First-principles data

the reaction CH3C(CH3)N* + O* → CH3C(CH2)N* + OH* on W(110)
functional: rev-vdW-DF2
remark: this method missed its lab check
activation barrier from the separately adsorbed reactants: 1.31 eV

h-BN [P63/mmc], interstitial H, at the measured lattice, charge +1, atom: N with 1 H at 1.04 Å and 3 B at 1.53 Å, 1.0 Å from the defect
functional: PBEsol ΔSCF on r2SCAN geometries
remark: such values missed their lab check
core-level N 1s binding-energy shift (relative to the perfect crystal): 3.30 eV